First-principles data

vdW-DF2 run on Mg6SnAl in P4/mmm, +1.5% biaxial strain in the (100) plane finished: electronic DOS in a window of about ±0.2 eV centered on the Fermi energy = 0.442 states/eV per atom, ΔE vs. the undeformed cell = 2.082 meV atom⁻¹, average in-plane stress (σxx + σyy)/2 (tensile > 0) = 0.915 GPa
GGA-PBEsol run on Gd3Pb7 in Cmmm finished: E_form = -0.43 eV per atom
RPA@r²SCAN run on TaTi2SiC4 in P3m1 finished: E_form = -0.10 eV per atom
GGA-PBEsol run on CdSnZn2Te4 in Aem2 finished: energy relative to the I-4 ordering = 2.840 meV atom⁻¹
PET-OMAD-S (machine-learned potential) run on Zn8Ag in I4/mmm finished: shear modulus (VRH average) = 6.58 GPa, E_Hill = 19.35 GPa, single-crystal elastic constant C11 = 112.4 GPa, single-crystal elastic constant C12 = 108.2 GPa, single-crystal elastic constant C13 = 96.55 GPa, single-crystal elastic constant C33 = 127.2 GPa
PET-MAD-S 1.6 (machine-learned potential) run on TiIrRhGa in I-4m2 finished: shear modulus (VRH average) = 90.99 GPa, E_Hill = 237.4 GPa, single-crystal elastic constant C11 = 295.3 GPa, single-crystal elastic constant C12 = 143.3 GPa, single-crystal elastic constant C13 = 165.3 GPa, single-crystal elastic constant C33 = 285.8 GPa
AM05 run on Mo3Al4 in I4/mmm (remark: doubtful: it includes the strain energy of another functional's geometry) finished: E_form = -0.17 eV per atom
rVV10 run on ZnMnO2F2 in Cmmm (remark: without LO-TO splitting) finished: ω_max(Γ) = 671 cm^-1
r²SCAN+D3(BJ) run on PdGeSe4 in P2/m, +2% isotropic strain within the (100) plane finished: electronic DOS in a window of about ±0.2 eV centered on the Fermi energy = 0.173 states/eV per atom, ΔE vs. the undeformed cell = 8.246 meV atom⁻¹, average in-plane stress (σxx + σyy)/2 (tensile > 0) = 2.868 GPa
GGA-PBEsol run on Zr5Si2C3 in R-3m, on the lattice of Zr5Ga2C3 finished: incompressibility = 139 GPa
PET-OMat-S (machine-learned potential) run on Hf3Pt in Cmcm finished: cell volume per atom = 20.7 Å^3/atom
r²SCAN run on CdZn4S3Te2 in Imm2 finished: cell volume per atom = 24.0 Å^3/atom
r²SCAN-L run on Na2YSbTe4 in P2/m (remark: doubtful) finished: average electron effective mass = 0.22 m_e
GGA-PBEsol run on Ir3Ni in P4/mmm finished: electronic DOS in a window of about ±0.2 eV centered on the Fermi energy = 1.144 states/eV per atom, mean carrier speed at the Fermi energy = 4.018 10⁵ m/s
DFT-LDA run on BaSrAl4Ge4 in Cmmm finished: electronic DOS in a window of about ±0.2 eV centered on the Fermi energy = 0.210 states/eV per atom
r²SCAN run on CdHg4Se5 in I-4, -3% isotropic strain within the (001) plane finished: a-axis lattice constant = 9.481 Å, unit-cell parameter c = 6.455 Å, mass per unit volume = 7.495 g/cm3, nearest-neighbor distance averaged over all atoms = 2.657 Å, minimum distance from Se to its nearest neighbors = 2.648 Å, longest Se bond length in the first coordination shell = 2.672 Å